Computed values

We ran r²SCAN on a regular O atom (as a self-trapping site) near the interface of SiO2 on Si3N4 (2.5 Å into the amorphous SiO2 from interface 1, at a site bonded to 2 Si) (remark: one site in one model; shallow levels aren't counted) and found that its thermodynamically stable charge state for all Fermi levels in the gap of amorphous Si3N4 is 0.00 e.